compound	symmetry	functional	bulk modulus [GPa]
TiRuIrAl	F-43m	LDA	260
VWAgPt	Pmmm, #47	PET-OMat-S (machine-learned potential)	210